{"compound": "α-cristobalite SiO2(101) with 4.9 F per nm²", "system": "ligand transfer F* + WCl6 → Cl* + WFCl5, which hands Cl to a top Si atom (originally bonded to 3 O and 1 F), 1.63 nm² cell", "method": "RPBE//r2SCAN+rVV10", "remark": "not checked against measurements", "pre-reaction adsorption energy, negative for a bound state [eV]": 0.32, "ΔE (separated reactants → separated products) [eV]": 0.27, "energy of the adsorbed products relative to the separated reactants, before desorption [eV]": 0.58, "energy of the desorbed gaseous product relative to its adsorbed state [eV]": -0.32}
{"compound": "(111) surface of germanium with every outermost atom terminated by a single hydrogen atom", "system": "etch step (*Ge)GeHCl2 + HCl(g) → *GeH + GeHCl3(g) (HCl breaking the last Ge-Ge back bond), 1.25 nm² slab model", "method": "HSE06-D3(BJ)//r2SCAN+rVV10 with a ωB97M-V cluster correction", "remark": "not checked against measurements", "pre-reaction adsorption energy (negative = favorable) [eV]": -0.25, "ΔE_rxn with reactants and products at infinite separation [eV]": 0.25, "reaction energy ΔEr (free reactants to adsorbed products, desorption excluded) [eV]": -0.13, "energy required to desorb the volatile reaction product [eV]": 0.38}